| Compound | Symmetry | Functional | Result |
|---|---|---|---|
| TiNb3Mo4 | Pmmm | r2SCAN | mean Ti Bader volume 10.4 Å³; mean Nb Bader volume 15.1 Å³; mean Mo Bader volume 18.9 Å³ |
| In1 Nb6 Sb1 | Pm-3 | r2SCAN | principal EFG component Vzz at the Nb site 5.42 ×10²¹ V/m²; η of the EFG at Nb 0.49; Nb NQCC (absolute value) 41.9 MHz; highest Nb NQR frequency 6.85 MHz; principal EFG component Vzz at the In site 0.00 ×10²¹ V/m²; principal EFG component Vzz at the Sb site 0.00 ×10²¹ V/m² |
| La5Co2Au2 | P-1 | r2SCAN | average QTAIM charge of La 1.17 e; average QTAIM charge of Co -1.36 e; average QTAIM charge of Au -1.56 e |
| Ag1 Al1 Se4 Sn1 | Imma | r2SCAN | ΔHf -0.6 eV/atom |
| B1 Co1 Ta1 | Pmmn | r2SCAN | ΔHf -0.6 eV/atom |
| Ba2Ag4In3Sn | P-4m2 | r2SCAN | ΔHf -0.4 eV/atom |
| Nb2 S2 Se4 W1 | R3m | r2SCAN+rVV10 | shear modulus of elasticity 29.5 GPa; modulus of elasticity 74.1 GPa; Poisson's ratio 0.26; mass density 6.64 g/cm3; bulk modulus of elasticity 38.9 GPa; elastic anisotropy index Aᵁ 5.3 |
| RbTlO | C2/m | r2SCAN+rVV10 shifted to the HSE06 gap | long-wavelength refractive index 2.18; clamped-ion dielectric permittivity ε(∞) 4.74; n(589 nm) 2.35; Δn (long-wavelength limit) 0.065; double refraction for 589 nm light 0.054; direct absorption onset at α = 1 μm⁻¹ 2.61 eV |